At the r2SCAN+rVV10 level, orthorhombic ordered VS₀.₅Se₁.₅ (Pmm2) shows a maximum local spin moment of 1.142 Bohr magnetons.
According to MACE-MPA-0 (machine-learned potential), orthorhombic ZrTaPt₈ (Cmmm) has a shear modulus (VRH average) of 56.55 GPa, a Hill Young's modulus EH of 156.2 GPa, an isotropic Poisson ratio (VRH) of 0.381, a polycrystalline P-wave velocity of 3.970 km s⁻¹, a transverse wave speed cT in a polycrystalline solid of 1.742 km s⁻¹ and a θD^el of 230.8 K.